| Formula | Symmetry | System | Functional | Formation energy [eV] |
|---|---|---|---|---|
| tetragonal MnPd12Sb3 | P4/mmm | neutral Sb vacancy (VSb) (site 2 of 2), 32-site supercell, all Δμ = 0 relative to the elemental phases | PBEsol | 3.0 |
| hexagonal LaZnAsN | P63mc | neutral N vacancy (VN), 32-site supercell, all Δμ = 0 relative to the elemental phases | PET-MAD-S 1.6 (machine-learned potential) | -0.3 |